{"compound": "GeSiCSn", "space_group": "P3m1", "system": "(11-20) surface plane, slab thickness = 7.5 Å", "method": "r2SCAN", "remark": "doubtful: it includes the strain energy of another functional's geometry", "γ_surf [J/m2]": 0.96}
{"compound": "MnP-type platinum monogermanide", "system": "(100) surface plane, slab thickness = 5.7 Å", "method": "PBE", "remark": "doubtful: it includes the strain energy of another functional's geometry", "γ_surf [J/m2]": 1.23}
{"compound": "α-quartz silica", "space_group": "P3221", "system": "(0001) surface plane, slab thickness = 5.5 Å", "method": "vdW-DF", "γ_surf [J/m2]": 2.36, "measured": "SiO2 (quartz, P3121): mean surface energy = 0.78 J/m² (powder)"}
{"compound": "TiO2 (titanium dioxide)", "space_group": "Pnma", "system": "(001) surface plane, slab thickness = 18.0 Å", "method": "LDA+U", "remark": "doubtful: it includes the strain energy of another functional's geometry", "γ_surf [J/m2]": 1.00, "measured": "TiO2 (rutile, P42/mnm): mean surface energy = 2.2 J/m² (calorimetry)"}
{"compound": "InAlN2", "space_group": "I-42d", "system": "(110) surface, 8.3 Å film", "method": "PBEsol", "γ_surf [J/m2]": 1.94}
{"compound": "BeO (beryllium oxide)", "space_group": "P42/mnm", "system": "(001) surface plane, slab thickness = 12.1 Å", "method": "PBEsol", "γ_surf [J/m2]": 1.91}
{"compound": "ordered In0.5Ga0.5S0.5Te0.5", "space_group": "Pmn21", "system": "(100) surface plane, slab thickness = 6.1 Å", "method": "PET-OMAD-S (machine-learned potential)", "γ_surf [J/m2]": 0.51}
{"compound": "C40 tantalum digermanide", "system": "(0001) surface plane, slab thickness = 11.2 Å", "method": "PBE", "remark": "doubtful: it includes the strain energy of another functional's geometry", "γ_surf [J/m2]": 1.70}